Simulation summary

| formula | space group | case | method | energy relative to the P312 structure [meV/atom] |
|---|---|---|---|---|
| SrWF6 | Fm-3m | started as Fm-3m | vdW-DF-cx | 53.00 |